Computed values

crystal & symmetry & case & functional & remark & result \\
\hline
triclinic AlBrI2 & P-1 & - & BEEF-vdW & - & formation energy -1.04 eV atom⁻¹ \\
orthorhombic Hf2N & Pnnm & - & DFT-r2SCAN & - & density of electronic states g(E) within roughly 0.2 eV on either side of the Fermi level 0.387 states/eV per atom \\
monoclinic Si5Sn & P2/m & - & DFT (LDA) & - & polycrystalline shear modulus in the Voigt-Reuss-Hill approximation 49.18 GPa; aggregate Young's modulus Y (VRH) 123.5 GPa; polycrystalline Poisson's ratio ν (Hill average) 0.255; hardness (Vickers, empirical estimate) 7.426 GPa; longitudinal sound speed in the polycrystalline material 6.715 km/s; aggregate shear-wave velocity VS 3.849 km/s \\
hexagonal Cu5Si & P-62m & -3% [11-20] uniaxial strain, lateral dimensions fixed & mBEEF & - & density of electronic states g(E) within roughly 0.2 eV on either side of the Fermi level 0.279 states/eV per atom; total energy per atom referenced to zero strain 8.532 meV atom⁻¹; uniaxial stress (+ tensile, − compressive) -7.044 GPa \\
orthorhombic CsHSn & Ama2 & strained +1.5% in shear between [010] and [100] & DFT-PBEsol & - & frequency of the lowest Γ-point optical mode (negative values denote imaginary frequencies) 39.73 cm-1 \\
triclinic HTeTl & P-1 & (100)-plane biaxial strain: -0.8% & DFT (LDA) & - & cell volume per atom 25.6 Å^3/atom \\
hexagonal CaCu2Si & P63/mmc & - & DFT-PBEsol & - & density of electronic states g(E) within roughly 0.2 eV on either side of the Fermi level 0.362 states/eV per atom; polycrystalline shear modulus in the Voigt-Reuss-Hill approximation 41.66 GPa; aggregate Young's modulus Y (VRH) 105.1 GPa; single-crystal elastic constant C11 191.2 GPa; single-crystal elastic constant C12 67.76 GPa; single-crystal elastic constant C13 21.74 GPa \\
HfVTi2S8 & P3m1 & - & rVV10 & - & cell volume per atom 20.0 Å^3/atom \\
triclinic C2HfNbTa2 & P-1 & - & DFT (LDA) & - & density of electronic states g(E) within roughly 0.4 eV on either side of the Fermi level 0.435 states/eV per atom \\
tetragonal Hg2MgMnTe4 & P-4m2 & - & DFT-PBEsol & not the ground state; without LO-TO splitting & top zone-centre optical mode 262 cm-1 \\
Sc2YGaN4 & R3m & on the lattice of Sc2InGaN4 & r2SCAN+D3(BJ) & - & frequency of the lowest Γ-point optical mode (negative values denote imaginary frequencies) 110.9 cm-1; mean high-frequency relative permittivity 8.886; directionally averaged long-wavelength refractive index 2.981 \\
rhombohedral Al5AsSb4 & R3m & external pressure of 3 GPa & HSEsol & - & theoretical bandgap 1.26 eV \\